First-principles data

Calculations on the 180° domain wall on (010) in polar orthorhombic (Pca21) HfO2 (with the tetragonal pattern reversed and the polar layers shifted by half a cell, strained across the polar axis by +1.5% along a and 0% along b) with PBEsol (remark: not checked against measurements) yield a domain wall energy per unit area of 328.4 mJ/m², a barrier for the whole wall to move one step, with oxygen staying in its cation tetrahedron of 582.4 mJ/m² and a change in polarization across the wall, with oxygen staying in its cation tetrahedron of 102.9 μC cm⁻².
Calculations on a 180° domain wall on the (010) plane of Pca2_1 ZrO₂ (Pbca-like wall (tetragonal pattern reversed, polar layers in register), -1% biaxial strain across the polar axis) with HSE06 on r2SCAN+rVV10 geometries (remark: not checked against measurements) yield a domain wall energy per unit area of -22.9 mJ/m² and a barrier for the whole wall to move one step, with oxygen staying in its cation tetrahedron of 401.1 mJ/m².